First-principles data

We ran r²SCAN+rVV10 on K4Au2SbAs [Amm2] and found that its E$_{f}$ is -0.59 eV per atom.

When tetragonal Mn$_{3}$NiPt$_{4}$ intermetallic [#139] is calculated with r2SCAN meta-GGA, the E$_{f}$ is -0.61 eV per atom.

When orthorhombic Np$_{3}$PS$_{2}$ [#71] is calculated with r2SCAN meta-GGA, the E$_{f}$ is -1.92 eV per atom.

We ran r²SCAN+rVV10 on monoclinic C$_{3}$H$_{6}$S$_{4}$ [#14] and found that its E$_{f}$ is -0.04 eV per atom.

We ran r2SCAN meta-GGA on monoclinic rubidium iron niobium selenide RbFeNbSe$_{3}$ [#11] and found that its E$_{f}$ is -0.99 eV per atom.

We ran r²SCAN+rVV10 on trigonal K$_{3}$Br$_{2}$Cl [#164] and found that its E$_{f}$ is -2.08 eV per atom.

When monoclinic rubidium vanadium chloride Rb$_{2}$V$_{3}$Cl$_{8}$ [#12] is calculated with r²SCAN+U+rVV10, the E$_{f}$ is -1.80 eV per atom.

When orthorhombic Sr$_{2}$PdPt$_{2}$ intermetallic [#71] is calculated with r2SCAN meta-GGA, the E$_{f}$ is -0.84 eV per atom.

When NaHg2F5 [Cmcm] is calculated with r2SCAN meta-GGA, the E$_{f}$ is -1.90 eV per atom.

We ran r2SCAN meta-GGA on orthorhombic rhodium palladium boride Rh$_{4}$PdB$_{2}$ [#46] and found that its E$_{f}$ is -0.19 eV per atom.

We ran r²SCAN+rVV10 on Y8Ge3BiTe4 [R-3m] and found that its E$_{f}$ is -1.43 eV per atom.

When rhombohedral nickel scandium tantalum oxide Ni$_{2}$ScTaO$_{6}$ [#146] is calculated with r²SCAN+U, the E$_{f}$ is -2.60 eV per atom.

We ran r2SCAN meta-GGA on YVIr2Sb2 [Pmn21] and found that its E$_{f}$ is -0.76 eV per atom.

When Ho2Te3 [Fddd] is calculated with r²SCAN+rVV10, the E$_{f}$ is -1.66 eV per atom.

When monoclinic potassium cerium vanadium sulfide K$_{3}$Ce$_{2}$VS$_{6}$ [#12] is calculated with r²SCAN+rVV10, the E$_{f}$ is -1.83 eV per atom.

We ran r2SCAN meta-GGA on ZrTiAl [Cmcm] and found that its E$_{f}$ is -0.34 eV per atom.

When trigonal MgAgAu$_{2}$Al$_{2}$ intermetallic [#164] is calculated with r2SCAN meta-GGA, the E$_{f}$ is -0.38 eV per atom.

We ran r2SCAN meta-GGA on monoclinic francium rubidium zinc oxide FrRb$_{5}$Zn$_{2}$O$_{5}$ [#8] and found that its E$_{f}$ is -1.36 eV per atom.

When orthorhombic calcium nickel silicide Ca$_{2}$Ni$_{2}$Si [#71] is calculated with r2SCAN meta-GGA, the E$_{f}$ is -0.42 eV per atom.

When triclinic K$_{2}$GeSe$_{2}$S [#2] is calculated with r²SCAN+rVV10, the E$_{f}$ is -1.05 eV per atom.

When rhombohedral Zr$_{4}$C$_{2}$Te [#166] is calculated with r2SCAN meta-GGA, the E$_{f}$ is -0.84 eV per atom.

When trigonal YInTeO$_{6}$ [#163] is calculated with r2SCAN meta-GGA, the E$_{f}$ is -2.15 eV per atom.

We ran r²SCAN+rVV10 on rhombohedral thallium holmium plutonium sulfide Tl$_{4}$Ho$_{3}$PuS$_{8}$ [#166] and found that its E$_{f}$ is -1.68 eV per atom.

We ran r2SCAN meta-GGA on orthorhombic Ag$_{3}$Cl$_{2}$F [#36] and found that its E$_{f}$ is -0.80 eV per atom.

We ran r2SCAN meta-GGA on Ca3Y [P-6m2] and found that its E$_{f}$ is 0.05 eV per atom.

We ran r²SCAN+U on triclinic NiMn$_{7}$(PO$_{4}$)$_{12}$ [#1] and found that its E$_{f}$ is -2.00 eV per atom.

We ran r2SCAN meta-GGA on cubic NbCo$_{7}$ intermetallic [#225] and found that its E$_{f}$ is 0.09 eV per atom.

We ran r²SCAN+U on Pu2NaK3O6 [C2/c] and found that its E$_{f}$ is -2.62 eV per atom.

We ran r2SCAN meta-GGA on Ba2MgAu4Sn3 [P-4m2] and found that its E$_{f}$ is -0.67 eV per atom.

We ran r²SCAN+rVV10 on rhombohedral cesium indium hydride CsInH [#166] and found that its E$_{f}$ is -0.29 eV per atom.

When NiPO4 [C2] is calculated with r²SCAN+U, the E$_{f}$ is -1.69 eV per atom.

We ran r²SCAN+rVV10 on monoclinic C$_{7}$H$_{6}$N$_{2}$ [#4] and found that its E$_{f}$ is 0.02 eV per atom.